First-principles data

[r2SCAN] Fe at the Cu(111)/TiN(111) coincidence interface with Ti-terminated TiN, solute coverage 1 atom per 0.66 nm², 4:3 coincidence cell, 30° rotation, TiN strained -2.4% and -2.4% (remark: not checked against measurements; an idealized interface, with no sites tried inside the TiN): E_seg,min (from a bulk Cu substitutional site, negative if bound) = -0.35 eV
[HSE06 on r²SCAN+rVV10 geometries] calcium- and titanium-codoped wurtzite AlN, with 8.33% and 8.33% of cation sites occupied, respectively, (0001) layer under equibiaxial strain of +2%, one Al40Ca4Ti4N48 special quasi-random cell, domain-wall-free polarity inversion through the h-BN-like layered structure: calculated band gap (at the transition state) = 2.16 eV
[HSE06] MgZn3Se4 (P-43m), Pt on Zn's site, an ordered alloy: most positive thermodynamically stable charge state = 1 e
[r²SCAN-D4/SMD//B3LYP-D4 with no outer waters] aqueous conversion of [TaO(C6H5O7)(OH)2]²⁻ (distorted octahedral, singlet, ligand bound by 1 alcohol O and 2 carboxyl O, protonated at carboxyl O) to [Ta(C6H5O7)(OH)4]²⁻ (octahedral, singlet, ligand bound by 1 alcohol O and 1 carboxyl O, protonated at carboxyl O), balanced by liquid water; ligand, in any protonation state: citrate (remark: not checked against measurements): standard Gibbs energy difference (products − reactants) at 25 °C = 24.0 kJ/mol
[r²SCAN+rVV10] Re4/Cu(100), putative global minimum, unreacted with the surface (remark: this method missed its lab check): binding energy per atom relative to isolated adatoms (positive = bound) = 2.20 eV, detachment energy of one atom to an isolated adatom = 4.19 eV, energy per atom relative to the bulk metal = 2.20 eV, binding energy per atom relative to free atoms (positive = bound) = 5.76 eV, E_2 + E_2 − EN (adsorbed clusters, N the total number of atoms) = 3.78 eV
[LAK on r²SCAN geometries] amorphous InGaZnO4, H atom (neighbours Zn at 1.66 Å (which has 3 O), Zn at 1.81 Å (3 O); nearest O at 2.27 and 2.46 Å) at an O vacancy with one H 2.5 Å away (charge 0; as H on metal; the missing O was bonded to 2 In and 2 Zn; the metals nearest to the vacant site are In at 2.3 Å, Zn at 2.4 Å, Zn at 2.4 Å, In at 2.8 Å and Zn at 2.9 Å) (remark: not checked against measurements; a learned potential made the glass; it may ionize in a larger cell; this form is never the stable one in HSE06): ¹H isotropic hyperfine coupling constant = 18.5 MHz, principal hyperfine parameter Aii of ¹H (smallest in magnitude) = 17.9 MHz, ¹H A-tensor principal value (middle by absolute value) = 18.1 MHz, principal value of A(¹H) with the largest magnitude = 19.4 MHz
[RPBE] Ag substituting for Cu at the (211) twin boundary in θ-CuAl2, 1.36 solute atoms per nm² (remark: not checked against measurements; may include another fault beside the boundary): lowest segregation energy relative to the same kind of site in bulk CuAl2 (negative if bound) = -0.14 eV
[r²SCAN+rVV10] 1T-SnS2 monolayer, free-standing, with one top-side S point vacancy and one Pb atom, adatom binding site reached from the lower side: q_Bader(Pb) = 1.05 e, m_Hirshfeld(Pb) = 0.00 Bohr magnetons, total spin magnetic moment = 0.0 Bohr magnetons, minimum Pb–S distance = 2.60 Å
[harmonic transition-state theory on r²SCAN+rVV10//rev-vdW-DF2] reaction Ir(cod)(Cp)* → Ir(cyclo[CCH2CH2CHCHCH2CH2CH])(Cp)* + H* on Ir(211) precovered with 7.7 CO per nm², 1.82 nm² cell, cod: 1,5-cyclooctadiene (remark: the same calculation in rev-vdW-DF2 missed its lab check on clean surfaces' barriers; may be too fast, as any rise to the separated fragments isn't counted): log10 k_fwd (s⁻¹) at 200 °C = 7.5, log10 k_fwd (s⁻¹) at 300 °C = 8.5, log10 k_fwd (s⁻¹) at 400 °C = 9.1
[r2SCAN] wurtzite AlN (P63mc), B on Al's site next to interstitial N, charge +1, Cs symmetry, local vibrational mode: the 2nd highest of 2, mostly of atoms other than the defect's N and B, in a phonon gap (remark: the ground state's spin is unsure): fraction of the mode's kinetic energy on an N atom 1.61 Å from the defect's B (larger fraction of 2 such atoms) = 0.19, squared amplitude of the normalised mass-weighted eigenvector on one N atom at a distance of 1.64 Å from the defect B = 0.18, proportion of the vibrational mode's kinetic energy carried by an N neighbour 1.61 Å away from the B of the defect (lesser share of 2 such neighbours) = 0.11, fraction of the mode's kinetic energy localized on the defect's B atom = 0.02
[r2SCAN] Hf0.5Zr0.5O2 + 6.25 at.% Lu (cation basis), orthorhombic Pbca, antipolar, with 1.56% of O sites empty to balance the dopant charge, epitaxially strained to the (001) plane of the polar phase at +2% biaxial strain, in its own lowest-energy orientation, single Hf15Zr15Lu2O63 SQS (remark: not checked against measurements): energy relative to the polar orthorhombic Pca2_1 film = -17.6 meV per formula unit
[r²SCAN+rVV10] zinc-blende ZnS(110) with 1 ML of H2S (one per surface Zn), one-third dissociated into SH and H, band of the S-H stretch of hydrogen-bonded SH2 bonded to Zn (the lower in wavenumber of 2 such; one mode per cell), cell covering 1.2 square nanometres (remark: not checked against measurements): infrared intensity I⊥ (per cell, field perpendicular to the surface plane) = 0.1 km/mol
[r²SCAN on HSE06 geometries] monoclinic HfO2, interstitial copper atom neighboring tin replacing hafnium (Cu_i–Sn_Hf), charge +2, spin 1/2, about C1 symmetry, nucleus: Cu with 4 O at 1.90 to 1.93 Å, 1 Sn at 2.53 Å and 1 Hf at 2.56 Å, part of the defect and with the most spin (remark: transition-metal guests' couplings missed their lab check; much of the isotropic part may be the PAW potential's error; the orbital term is left out, and may be large): Fermi contact contribution to the ⁶³Cu hyperfine coupling = -347 MHz
[transition-state theory on r²SCAN+rVV10] a-Hf2Si2O5N2, reaction Hf-O + H2 → Hf-H + H-O of one molecule with one Hf-O bond, at one 1.96 Å bond picked for a low transition state, with the attacked Hf bonded to 4 O and 2 N, and the leaving O to 1 Si and 1 Hf at an angle of 131° to the bond (remark: not checked against measurements; a learned potential made the glass; the attacked bond doesn't fully break; no tunnelling or back reaction): log10 of the attempt frequency in s⁻¹ at 25 °C, including the zero-point energy factor = 13.4, log10 of the attempt frequency in s⁻¹ at 400 °C, including the zero-point energy factor = 12.9, log10 of the attempt frequency in s⁻¹ at 900 °C, including the zero-point energy factor = 12.7
[r²SCAN+rVV10] vacuum-separated Hf0.5Zr0.5O2 (100) slab containing 8 cation planes and constructed from the tetragonal structure (space group P42/nmc), top and bottom each with 3 extra O as peroxide per 37 Å² cell, alternating atomic layers of Hf and Zr, (hkl) in the 3.6 × 3.6 × 5.2 Å setting (remark: not checked against measurements; it may have no barrier to the lower form; only metastable): average bond length d_avg of O coordinated to 3 metal atoms at the surface with lower E_vac = 2.07 Å, average Bader charge of 3-fold cation-coordinated oxygen at the lower-vacuum-level surface = -1.28 e, mean bond length of peroxide O bound to 1 cation (at the face with the lower vacuum level) = 2.02 Å, mean Bader charge of peroxide O bound to 1 cation (at the face with the lower vacuum level) = -0.55 e, mean bond length of peroxide O bound to 2 cations (at the face with the lower vacuum level) = 2.20 Å, mean Bader charge of peroxide O bound to 2 cations (at the face with the lower vacuum level) = -0.66 e
[LAK with a full core hole on r²SCAN geometries] amorphous In-Ga oxide (In:Ga = 1:5), O atom (neighbours Ga at 1.88 Å (which has 4 O), Ga at 2.08 Å (6 O), In at 2.25 Å (6 O), In at 2.40 Å (6 O)), defect-free, quenched sample 2, 1 eV broadening, energy scale calibrated to ZnO's measured peak (remark: not checked against measurements; a learned potential made the glass): O K-edge σ_abs at peak 1 of 3 = 1.29 Mb, σ_peak (O K-edge, 2nd of 3 peaks) = 0.65 Mb, peak absorption cross section σ_peak at the oxygen K edge (3rd peak out of 3) = 0.64 Mb